Calculated properties

Compound; Symmetry; System; Theory; Remark; Result
low-density a-InGaZnO₄ model with ρ = 5.24 g·cm⁻³; -; "O atom (bonded to 2 In, 1 Ga and 1 Zn; 3.41 Å from the defect) at interstitial H (charge +1; as a hydroxyl; nearest metals Ga at 2.4 Å, Zn at 2.5 Å, In at 2.9 Å, Zn at 2.9 Å and Zn at 3.0 Å)"; LAK on r2SCAN geometries; "such values missed their lab check; a learned potential made the glass; includes a lasting rearrangement of the glass"; ¹⁷O C_Q 1.95 MHz
O₂(ads) → 2 O(ads) on Ru(101̄5); -; -; rev-vdW-DF2; "this method missed its lab check; it probably has a faster way to split"; "intrinsic activation energy of the surface step, from the adsorbed reactant 0.00 eV; apparent activation barrier, referenced to the gas-phase reactant -2.82 eV"
bare Mo(110); -; "Si atom (in SiH; bonded to H, and to 4 Mo of the surface) of reacted SiH4 (split into SiH (on Mo) and 3 × H (on Mo)), coverage 0.89 per nm²"; RPBE ΔSCF on r2SCAN+rVV10 geometries; "its lab check passed, but had no case like this; other products may be lower"; Si 2p3/2 core-level binding energy relative to EF (calibrated against one experimental peak) 98.99 eV
SiHCl₂* → SiHCl* + Cl* on the Si-terminated tetragonal MoSi₂(112) surface; -; -; r2SCAN+rVV10//rev-vdW-DF2; "the same calculation in rev-vdW-DF2 missed its lab check; no saddle, as the path falls straight to the products"; activation energy along the proposed path, from the adsorbed reactant 0.21 eV
Cl at the Σ5 (310)[001] symmetric tilt grain boundary in fcc Rh; -; substituting for Rh, 4.38 solute atoms per nm²; r2SCAN + Landauer transport; "this method missed its lab check on pure metals' clean boundaries; the solute changed the boundary's structure; the functionals differ widely on the added resistance; may not be converged"; "added area-specific resistance vs. the undoped boundary 0.079 fΩ m²; RA product 0.603 fΩ m²; average reflection probability R 58.8 %; Landauer conductance per unit cross-sectional area 0.9743 ×10¹⁵ S/m²"
monoclinic zirconium oxide; -; Zr-site Rh (Rh_Zr), spin-polarized, total moment 1 μB at charge state -4 and 0 μB at charge state -5, not the lowest-energy structure but a metastable one at charge state -5; HSE06 hybrid DFT; "one charge is never the lowest (negative U); it has rearranged away from the named sites; a lower electronic state was found; such values missed their lab check"; "ΔE_rel at q = -4, initial geometry q = -5 1.36 eV; ΔE_rel at q = -5, initial geometry q = -4 1.74 eV"
Re/o-ZrO₂/Re stack in short circuit ((001)-oriented Pca2_1 film, (0001)-oriented metal); -; single-domain film of 8 cation planes, atomically sharp contacts to hcp rhenium strained to match it, polarization with respect to the cubic fluorite phase; HSE06 band edges on the r2SCAN+rVV10 line-up; "this method missed its lab check; the electrode is strained by up to 6.0%"; "electron barrier height for polarization directed away from the interface 1.92 eV; φBn at the interface where P points from the film into the electrode 2.51 eV; p-type Schottky barrier with polarisation pointing away from the interface 3.66 eV; depth of the valence-band maximum below the electrode Fermi level (P toward the interface) 3.06 eV"
bare Cu(111); -; "Cl atom (bonded to Al, and to Cu of the surface; one of 2 alike) of intact adsorbed AlCl3, coverage 1.14 per nm²"; r2SCAN ΔSCF on r2SCAN+rVV10 geometries; not checked against measurements; "ΔBE(Cl 2p3/2) vs. Cl bonded to Al in AlCl₃(g) (adsorbate-free surface work function Φ added) -3.04 eV; ΔBE_initial(Cl 2p3/2) vs. Cl bonded to Al in AlCl₃(g), with Φ of the adsorbate-free surface added -0.10 eV; final-state relaxation contribution to the Cl 2p3/2 chemical shift from chlorine bonded to aluminum in the free AlCl₃ molecule, vacuum-referenced by adding the adsorbate-free surface's work function -2.94 eV"
nickel; Fm3̄m; 60° dislocation with Burgers vector 1/2⟨110⟩, b = 1/2⟨110⟩, line direction ⟨110⟩, slip plane (111), periodic dislocation dipole, core separation 21 Å; RPBE; not checked against measurements; "minimum Voronoi atomic volume deviation from the bulk value in the core region -3.2 %; max. ΔV/V_bulk of the atomic Voronoi cells at the core 6.8 %; 25%-to-75% width of the edge component of the disregistry 9.4 angstrom"
the aqueous cleavage of the Si-H bond of SiH2(SiH3)-H (a cluster model of silicon) by F⁻; -; 3 further explicit waters, etchant at 1 mol/L, associative path; ωB97M-V/C-PCM//B3LYP-D4; this method missed its lab check; "Gibbs free energy of the reactant complex relative to the separated reactants at 25 °C 33.8 kJ/mol; G_rel of the 1st TS (forming Si–F bond, 25 °C, zero at separated reactants) 54.0 kJ/mol; ΔG(INT) vs. separated reactants (adduct, 25 °C) 52.0 kJ/mol; ΔG‡ of TS2 (Si–H scission with H transfer, 25 °C) measured from the separated reactants 108.6 kJ/mol; Gibbs energy ΔG of the post-reactive complex relative to the reactants at infinite separation (25 °C) -22.7 kJ/mol"
amorphous Si₃N₄ with 4.3×10¹⁴ cm⁻² NH₂ and 4.3×10¹⁴ cm⁻² NH; -; "reaction N-H* + Ru(EtCp)2 → N-Ru(EtCp)* + EtCpH (Ru(EtCp)2 = bis(ethylcyclopentadienyl)ruthenium) at a full inhibitor layer of acetic acid (bound by AcOH + NH2* → C2H3O2* + NH3; 4.3 per nm²), A = 1.16 nm², P = 10 Pa"; transition-state theory on rev-vdW-DF2//r2SCAN+rVV10; "not checked against measurements; a spectator ligand has slipped on or left its metal; its edge-sharing tetrahedra may be unusually reactive; one patch of a glass that a learned potential made; the slab has a lower form; with estimated vibrations"; "activation energy of the reaction from the adsorbed state, from the local Arrhenius slope at 250 °C 2.83 eV; log10(k/s⁻¹) from the adsorbed state at 250 °C -14.3; log10 kr (reverse reaction, kr in s⁻¹) at 250 °C 7.3; log10 γ (γ = reaction probability per collision) at 250 °C -27.1"
N on Mo's site in free-standing monolayer MoSi2N4; -; -; r2SCAN+rVV10 + spin-orbit coupling; such values missed their lab check; "donor level (1+/0) above Ev 0.05 eV; donor level (1+/0) below Ec 1.85 eV; ε(+1/0) − E_vac -5.42 eV; acceptor level (0/1−) above Ev 1.06 eV; acceptor level (0/1−) below Ec 0.84 eV; ε(0/-1) − E_vac -4.41 eV"
Br atom loss from gaseous GeBr₂I₂ to form GeBrI₂; -; -; CCSD(T)//ωB97X-D3(BJ); not checked against measurements; bond strength (BDE, 0 K) 2.97 eV
In-Ga-O in the amorphous phase (In:Ga at. ratio 1:5); -; "Ga atom (bonded to 4 O; 2.80 Å from the defect) at an O vacancy holding two H (charge +2; as one H on metal and a hydroxyl; the missing O was bonded to 3 Ga; nearest metals Ga at 2.0 Å, Ga at 2.2 Å, Ga at 2.6 Å, Ga at 3.2 Å and Ga at 3.4 Å)"; r2SCAN meta-GGA; "not checked against measurements; a learned potential made the glass; without the cell's charged background, about 0.2 eV higher per unit of positive charge; with the core hole its sign may differ"; "initial-state contribution to the Ga 1s binding energy shift from the average over Ga atoms in the defect-free film 0.46 eV; initial-state gallium 1s core-electron binding energy minus that of the same atom without the defect 0.20 eV"
SrAu₂Ge₂; I4/mmm; r2SCAN-relaxed structure; r2SCAN + Boltzmann transport with a constant relaxation time; this method missed its lab check on Hall coefficients for a constant mean free path; "ordinary Hall coefficient for B ∥ a and ωcτ ≪ 1 at 295 K (RH < 0 for electrons) 2.53 ×10⁻¹⁰ m³/C; ordinary weak-field Hall coefficient at 295 K with the field along the c axis (negative for electron-like carriers) -1.25 ×10⁻¹⁰ m³/C; ordinary ⟨RH⟩ (295 K, B → 0, orientation average) 1.27 ×10⁻¹⁰ m³/C"
Pca2₁ Hf₀.₅Zr₀.₅O₂ with Ba on 6.25% and Ta on 12.5% of the cation sites; -; stress-free, one Hf₁₃Zr₁₃Ta₄Ba₂O₆₄ SQS, monodomain, 1 = long axis, 3 = polarization direction with fluorite as the nonpolar reference; HSE06 hybrid DFT; not checked against measurements; "elastic constant C11 228 GPa; elastic constant C22 339 GPa; elastic constant C33 311 GPa; elastic constant C23 98 GPa; elastic constant C13 46 GPa; elastic constant C12 83 GPa"
antipolar orthorhombic (Pbca) Hf₀.₅Zr₀.₅O₂ doped with 6.25 cat.% Gd, charge-compensated by oxygen vacancies on 1.56% of the O sites; -; εxx = εyy = +1% referred to the polar phase's (001) plane, this phase's own lowest-energy orientation, one SQS realization, Hf₁₅Zr₁₅Gd₂O₆₃; r2SCAN+rVV10; -; "ECN of O 3.4; average bond length of O 2.148 angstrom"
Cu₃Sn; P6₃/mmc; -; RPBE + Boltzmann transport; the same calculation in r2SCAN missed its lab check; "electron-phonon resistivity at 373 K along [100] 11.4 micro-ohm cm; electron-phonon resistivity at 373 K along [001] 9.76 micro-ohm cm; phonon-limited electrical resistivity at 373 K, averaged over directions 10.8 micro-ohm cm"
otherwise hydrogen-covered 4H-SiC(112̄0); -; "reaction H2(g) + Cl* → H* + HCl(g) (exchange with a surface group; the two bonds swap partners) at a surface Si atom, neighbouring C atom carrying H, lateral cell area 1.07 nm²"; ωB97M-V//r2SCAN+rVV10; not checked against measurements; "ΔE‡ (from the adsorbed state) 2.43 eV; energy of the transition state above the separated reactants 2.36 eV; Eb,rev referenced to the adsorbed products 1.54 eV"
the reaction SiH3CH3* → SiH2CH3* + H* on Si-terminated Mo3Si(110); -; -; optB88-vdW//rev-vdW-DF2; not checked against measurements; reaction energy with each species adsorbed separately 0.14 eV
P21/c monoclinic ZrO₂ with 3.12% La and 3.12% Ga cation-site substitution and 1.56% compensating O-site vacancies; -; cell and ions relaxed to zero stress, single Zr₃₀LaGaO₆₃ SQS cell; r2SCAN+rVV10; -; "one third of the trace of the static dielectric tensor at fixed strain 20.3; smallest principal static relative permittivity, strain-clamped 17.1; intermediate principal low-frequency dielectric constant at constant strain, ionic plus electronic 21.4; largest principal static εr at constant strain 22.5"
amorphous In-Ga-Zn oxide (In:Ga:Zn = 2:1:3); -; "In atom (bonded to 6 O; 3.07 Å from the defect) at interstitial H (charge -1; as H on metal; nearest metals Zn at 1.6 Å, Zn at 1.9 Å, Zn at 2.8 Å, Zn at 3.0 Å and In at 3.1 Å)"; r2SCAN meta-GGA; "not checked against measurements; a learned potential made the glass; the structure isn't a minimum in HSE06; usually not the lowest form at this charge; without the cell's charged background, about 0.2 eV higher per unit of positive charge; with the core hole its sign may differ"; "initial-state contribution to the In 1s binding energy shift from the average over In atoms in the defect-free film 0.47 eV; initial-state indium 1s core-electron binding energy minus that of the same atom without the defect 0.05 eV"
gas-phase reaction cyclo[C(CH(CH3)2)CH2CH2C(CH3)CHCH] → cyclo[C(C(CH2)(CH3))CH2CH2C(CH3)CHCH] + H2; -; -; r2SCAN+rVV10//PBE0-D3(BJ); not checked against measurements; ΔH_298K of reaction 102.5 kJ/mol
interstitial H near the interface of pseudomorphic Si0.75Ge0.25 on Si(001); -; 4.1 Å into the Si from interface 1, bonded to 2 Si at charge +1, bonded to 1 Si at charge -1; HISS; "one site in one model; its depth differs with its charge; the same calculation in HSE06 missed its lab check"; energy of the +1/-1 transition level relative to the valence-band edge of Si₀.₇₅Ge₀.₂₅ 0.77 eV
glassy Ga₂O₃; -; O atom (bonded to 3 Ga at 1.87 to 1.96 Å), no defects, quench #2; LAK on r2SCAN geometries; "such values missed their lab check; a learned potential made the glass"; ¹⁷O C_Q 5.23 MHz
RuAl; Pm-3m; Co on Ru's site; RPBE; "not checked against measurements; it's magnetic in only some functionals"; "relative formation energy of Co (most stable site = 0) under extreme Ru-rich conditions, at which a native defect forms at no energy cost 0.26 eV; relative formation energy of Co (most stable site = 0) under extreme Al-rich conditions, at which a native defect forms at no energy cost 0.00 eV; formation energy relative to the most stable Co site, at the midpoint of the chemical potential range 0.00 eV"
gas-phase reaction In(SiCl3)Cl2 → InCl2 + SiCl3; -; -; a collision-limit estimate on CCSD(T)//PBE0-D3(BJ); not checked against measurements; "log10(k∞,max/s⁻¹) at 200 °C -8.5; log10(k∞,max/s⁻¹) at 300 °C -3.7; log10(k∞,max/s⁻¹) at 400 °C -0.3"
gas-phase dipolar dissociation e⁻ + Pt(CO)₂(PH₃) → Pt(CO)₂⁻ + PH₃⁺ + e⁻; -; -; B2GP-PLYP-D3(BJ)//ωB97X-D3(BJ); not checked against measurements; 0 K thermochemical threshold energy 9.79 eV
amorphous multicomponent oxide with In, Ga and Zn cations in a mole ratio of 2:2:1; -; O atom (bonded to 3 In and 1 Ga at 1.86 to 2.41 Å), no defects, quench #8; r2SCAN with semicore states; "such values missed their lab check; a learned potential made the glass"; ¹⁷O C_Q -2.95 MHz
Si–Si bond cleavage by water in the presence of aqueous F⁻ in the Si model cluster SiH₂(SiH₃)-SiH₃; -; 3 extra explicit H2O, [etchant] = 1 M, direct route, no adduct; ωB97M-V/C-PCM//B3LYP-D4; "this method missed its lab check; no saddle was found, so a constrained structure stands in for it"; G_TS1 − ΣG(isolated reactants) at 25 °C (forming Si–O and breaking Si–Si with H transfer) 100.8 kJ/mol
dissociative electron capture by gaseous BBrI₂ to give BI₂⁻ and atomic bromine; -; -; ωB97M-V//ωB97X-D3(BJ); not checked against measurements; 0 K thermochemical threshold energy 2.23 eV
bare W(110) versus amorphous Si₃N₄ with surface densities of 4.3 nm⁻² NH₂ and 4.3 nm⁻² NH; -; "initial uptake of SiH3(NSi2H6) after the inhibitor aniline (100 Pa; a layer with a one-molecule gap in each cell wherever it stays), precursor pressure of 10 Pa"; transition-state theory on rev-vdW-DF2//r2SCAN+rVV10 (no better than guessing on published processes); "this method missed its lab check on sticking probabilities; first steps on ideal surfaces, not a film's selectivity; one patch of a glass that a learned potential made; the slab has a lower form; this approach missed its lab check on selectivity; uptake on Si3N4 may be too low; uptake on W(110) may be too high"; "log10 uptake rate on W(110) minus log10 uptake rate on Si₃N₄ at 150 °C 9.9; log10 uptake rate on W(110) minus log10 uptake rate on Si₃N₄ at 250 °C 9.0; log10 uptake rate on W(110) minus log10 uptake rate on Si₃N₄ at 350 °C 8.4"